DFT results

## tetragonal AlPt3 (space group No. 127), neutral vacancy on the Al sublattice (VAl), supercell size: 32 atoms, chemical potential limit: Pt-rich
MACE-MPA-0 (machine-learned potential) results
defect formation enthalpy ΔHf: 0.8 eV

## trigonal AlCu2InO4 (space group No. 164), neutral Cu-on-In antisite (CuIn), 32 atoms per supercell, pure elements as reference
DFT (PBE) results
defect formation enthalpy ΔHf: 2.1 eV

## Li2Se (space group Immm), neutral F interstitial, under +0.5% of biaxial strain in the (110) plane, 24-atom cell, Li-rich
DFT (r2SCAN) results
remark: doubtful: it includes the strain energy of another functional's geometry
defect formation enthalpy ΔHf: -1.9 eV

## Nb3Al5 (space group Pmmm), neutral Al vacancy (site 2 of 4), 32-atom cell, Nb-rich
DFT (PBEsol) results
defect formation enthalpy ΔHf: 1.1 eV

## triclinic Al5As3PSb (space group No. 1), neutral vacancy on the As sublattice (VAs) (site 1 of 3), 30 atoms per supercell, pure elements as reference
DFT (r2SCAN) results
remark: doubtful: it includes the strain energy of another functional's geometry
defect formation enthalpy ΔHf: 4.4 eV

## MgCaZnO3 (space group P3m1), neutral O vacancy (next to 3 Mg and 1 Zn), 24-atom cell, from the pure elements
MACE-MPA-0 (machine-learned potential) results
defect formation enthalpy ΔHf: 5.5 eV

## orthorhombic AlAs3Ga2 (space group No. 44), neutral Ga-on-Al antisite (GaAl), 30 atoms per supercell, pure elements as reference
PBE+D3 results
remark: doubtful: it includes the strain energy of another functional's geometry
defect formation enthalpy ΔHf: 0.3 eV

## orthorhombic Al2CoNi2Ti (space group No. 38), neutral vacancy on the Al sublattice (VAl) (next to 4 Al, 4 Co, 4 Ni and 2 Ti), 24 atoms per supercell, pure elements as reference
DFT (PBE) results
remark: doubtful: it includes the strain energy of another functional's geometry
defect formation enthalpy ΔHf: 2.6 eV

## HfSe4Zr, neutral vacancy on the Zr sublattice (VZr) in a sheet, 24 atoms per supercell, pure elements as reference
DFT (r2SCAN) results
remark: doubtful: the cell's symmetry or starting geometry may have kept it from a lower structure
defect formation enthalpy ΔHf: 8.1 eV

## tetragonal AsBIn2P2 (space group No. 119), neutral As-on-B antisite (AsB), 30 atoms per supercell, pure elements as reference
DFT (PBEsol) results
defect formation enthalpy ΔHf: -1.1 eV

## α-cristobalite O2Si (space group No. 92), neutral vacancy on the Si sublattice (VSi), supercell size: 24 atoms, chemical potential limit: O-rich
DFT (PBEsol) results
defect formation enthalpy ΔHf: 7.4 eV

## tetragonal CoCuHf2 (space group No. 123), neutral vacancy on the Cu sublattice (VCu), 32 atoms per supercell, pure elements as reference
DFT (r2SCAN) results
remark: doubtful: it includes the strain energy of another functional's geometry
defect formation enthalpy ΔHf: 0.9 eV

## orthorhombic Al2O5Si (space group No. 58), neutral vacancy on the O sublattice (VO) (site 1 of 4), 32 atoms per supercell, pure elements as reference
DFT (r2SCAN) results
remark: doubtful
defect formation enthalpy ΔHf: 6.4 eV

## trigonal Cd4SSe2Te (space group No. 156), neutral vacancy on the Cd sublattice (VCd) (next to 3 Se and 1 Te), 32 atoms per supercell, pure elements as reference
r²SCAN+D3(BJ) results
remark: doubtful: it includes the strain energy of another functional's geometry
defect formation enthalpy ΔHf: 3.4 eV

## trigonal Mo3S4Te4Ti (space group No. 156), neutral vacancy on the Te sublattice (VTe) (site 1 of 4), 36 atoms per supercell, pure elements as reference
PBE+D3(BJ) results
defect formation enthalpy ΔHf: 0.9 eV

## trigonal InLa3N6Sc2 (space group No. 156), neutral vacancy on the N sublattice (VN) (site 1 of 6), 36 atoms per supercell, pure elements as reference
MACE-MPA-0 (machine-learned potential) results
defect formation enthalpy ΔHf: 1.0 eV

## monoclinic AlGa2Sb3 (space group No. 8), neutral Ga-on-Al antisite (GaAl), 30 atoms per supercell, pure elements as reference
DFT (PBEsol) results
defect formation enthalpy ΔHf: 0.0 eV

## tetragonal CdMg2O4Zn (space group No. 123), neutral F at an interstitial site (F(i)), 32 atoms per supercell, pure elements as reference
DFT (PBEsol) results
defect formation enthalpy ΔHf: -0.2 eV

## triclinic Ge3S4Se4Si (space group No. 1), neutral vacancy on the Ge sublattice (VGe) (site 1 of 3), 36 atoms per supercell, pure elements as reference
DFT (LDA) results
defect formation enthalpy ΔHf: 2.6 eV

## orthorhombic O8Ti3Zr (space group No. 21), neutral H at an interstitial site (H(i)), 36 atoms per supercell, pure elements as reference
DFT (PBE) results
defect formation enthalpy ΔHf: 0.4 eV

## monoclinic Bi2S3Sb2Te3 (space group No. 8), neutral Te-on-S antisite (TeS) (site 3 of 3), 30 atoms per supercell, pure elements as reference
DFT (LDA) results
remark: doubtful: it includes the strain energy of another functional's geometry
defect formation enthalpy ΔHf: 0.2 eV

## rhombohedral BiPtY (space group No. 160), neutral Pt-on-Y antisite (PtY), 24-atom supercell at -1.5% equibiaxial strain parallel to (111), pure elements as reservoirs
MACE-MPA-0 (machine-learned potential) results
defect formation enthalpy ΔHf: 3.6 eV

## orthorhombic Si4TaTi (space group No. 38), neutral H at an interstitial site (H(i)), 30 atoms per supercell, pure elements as reference
DFT (PBEsol) results
defect formation enthalpy ΔHf: 1.3 eV

## Sr3CaSi8 (space group R32), neutral Si vacancy (site 2 of 2), 24-atom cell, from the pure elements
DFT (LDA) results
remark: doubtful: it includes the strain energy of another functional's geometry
defect formation enthalpy ΔHf: 1.2 eV